r²SCAN+D3(BJ) run on Ba₂OsInO₆ [#225], sodium-for-barium substitution, 1 in 6 (remark: not the ground state) finished: cell spin magnetic moment = 8 Bohr magnetons, largest local magnetic moment (spin contribution) = 1.497 Bohr magnetons
HSE run on Ga₃PAs₂ [#6], neutral phosphorus self-interstitial, 24-atom cell, from the pure elements (remark: doubtful: it includes the strain energy of another functional's geometry) finished: ΔEf = 3.74 eV
r²SCAN+D3(BJ)-ATM run on La2Rh4Ga3Al [P-4m2], neutral Rh-on-Ga antisite (5-fold site), 30-atom cell, from the pure elements finished: ΔEf = 1.55 eV
r²SCAN+D4 run on Rb3Cd2Cl7 [I4/mmm], (001) surface, 13.1 Å film finished: electron affinity = 3.09 eV
HSE run on Eu2PI [R-3m], (11-20) surface, 8.5 Å film (remark: doubtful) finished: electron affinity = 2.41 eV
LDA run on La₂Ni₃P₄ [#115], neutral lanthanum monovacancy, 36-atom cell finished: electronic DOS in a window of about ±0.4 eV centered on the Fermi energy = 0.481 states/eV per atom
PET-MAD-S 1.6 (machine-learned potential) run on Y₂Pt₂Ga₂Sn [#1] finished: Hill shear modulus = 45.60 GPa, Young's modulus E in the Hill approximation = 119.1 GPa, Γ-point frequency of the computational cell's topmost phonon branch = 212.4 cm⁻¹, ΔE_mix vs. C2/m Y₂Pt₂Ga₃ and C2/m Y₂Pt₂Sn₃ = 6.972 meV atom⁻¹, νH = 0.306, polycrystalline longitudinal sound velocity = 4.086 km/s
rVV10 run on In2PbF4 [I4/mmm] finished: lowest q = 0 optical phonon frequency ν_opt (minus sign if imaginary) = 55.59 cm⁻¹
HSE run on cubic SrRuO3 [Pm-3m] finished: calculated band-gap energy = 0.00 eV; vs observed: SrRuO3 (phase not stated): band gap = 0 eV (metallic, no gap)
PET-OMat-S (machine-learned potential) run on Hf₃Rh₂PdAl₃ [#189] finished: bulk modulus K = 141 GPa
LDA run on Ti₆C₅O [#12], (010) slab, 13.6 Å film finished: work function Φ = 4.01 eV
LDA run on NbIr₄Al₅ [#123], cadmium-for-aluminum substitution (site 3 of 3), 1 in 20 finished: electronic DOS in a window of about ±0.4 eV centered on the Fermi energy = 0.268 states/eV per atom